crystal, symmetry, system, theory, result
Y2InAlN4, Pm, "neutral O interstitial, 32-atom cell", r2SCAN, computed largest eigenvalue gap in the neighborhood of the Fermi level 1.476 eV; computed gap between the highest occupied and lowest unoccupied levels 1.476 eV
LaCoNi, P-6m2, "Zn_Co, 1 in 8", PBEsol, density of states within about 0.4 eV of the Fermi energy 1.056 states/eV per atom; spin polarization P close to the Fermi level -6.88 %; net spin magnetization integrated over the cell 1.475 μ_B; maximum local spin moment 0.441 μ_B
ZrPt2S2Se4, Cm, "two-dimensional crystal, 1 layer", rVV10, harmonic average of the effective mass of holes over crystal directions 0.837 m_0
TaRhCuGa, F-43m, "neutral Ta vacancy, 32-atom cell, from the pure elements", PBEsol, energy of formation 0.05 eV